When H2 adsorbed on a full inhibitor layer of methanethiol (bound by MeSH → CH3S* + ½ H2; 6.1 per nm²) on bare Cu(111) (1.48 nm² cell, gas at 10 Pa) is calculated with transition-state theory on rev-vdW-DF2//r2SCAN+rVV10 (remark: r2SCAN+rVV10 missed its lab check on layers' densities and losses), the log10 of the equilibrium fractional coverage of the molecular (non-dissociated) precursor state at 250 °C, ignoring its reactions is -7.9.
We ran transition-state theory on rev-vdW-DF2//r2SCAN+rVV10 on HfCl4 adsorbed on a full inhibitor layer of (dimethylamino)trimethylsilane (bound by SiMe3(NMe2) + H* → SiC3H9* + C2H7N; 2.8 per nm²) on Cu<sub>2</sub>O(100) with 5.6 bridging OH/nm² (model of native copper oxide) (supercell area 1.43 nm², p<sub>gas</sub> = 10 Pa) (remark: not checked against measurements; with estimated vibrations) and found that its log10 of the equilibrium fractional coverage of the molecular (non-dissociated) precursor state at 250 °C, ignoring its reactions is -10.3.